Au₄MgCa (No. 12) was studied in r2SCAN meta-GGA, where its nearest-neighbour bond length d(Mg–Au) equals 2.83 Å and its nearest-neighbour bond length d(Ca–Au) equals 3.05 Å.
Within r2SCAN meta-GGA, ZnRh₂Ca₃ (No. 167) is found to have a nearest-neighbour bond length d(Rh–Zn) of 2.41 Å and a nearest-neighbour bond length d(Ca–Rh) of 2.93 Å.
Within r2SCAN meta-GGA, Sc4CuAg3 (P4/mmm) is found to have a nearest-neighbour bond length d(Sc–Cu) of 2.84 Å and a nearest-neighbour bond length d(Sc–Ag) of 2.95 Å.
CsSbO3 (R-3) was studied in r²SCAN+rVV10, where its nearest-neighbour bond length d(Sb–O) equals 2.01 Å and its nearest-neighbour bond length d(Cs–O) equals 2.78 Å.
Within r2SCAN meta-GGA, AuMn₂Zr₆ (No. 71) is found to have a closest Mn–Mn contact distance of 2.55 Å, a nearest-neighbour bond length d(Zr–Mn) of 2.63 Å and a nearest-neighbour bond length d(Zr–Au) of 2.90 Å.
Within r2SCAN meta-GGA, YTiNbO6 (P-31c) is found to have a nearest-neighbour bond length d(Ti–O) of 1.96 Å, a nearest-neighbour bond length d(Nb–O) of 1.98 Å and a nearest-neighbour bond length d(Y–O) of 2.30 Å.
Within r2SCAN meta-GGA, Fe₃La₂Si₅ (No. 72) is found to have a nearest-neighbour bond length d(Fe–Si) of 2.38 Å and a nearest-neighbour bond length d(La–Si) of 3.03 Å.
W₂Ti (No. 69) was studied in r2SCAN meta-GGA, where its closest W–W contact distance equals 2.72 Å and its closest Ti–Ti contact distance equals 2.75 Å.